Computed values

VCo<sub>12</sub>Ni<sub>10</sub>B<sub>6</sub> (space group Fm-3m, No. 225) by r2SCAN -> formation enthalpy -0.12 eV per atom
Co2NiAl4 (space group I4/mmm) by r2SCAN (remark: not an altermagnet) -> maximum spin polarization of the current over all directions 0.00 %, maximum altermagnetic spin splitting 0.00 eV, mean altermagnetic band splitting 0.000 eV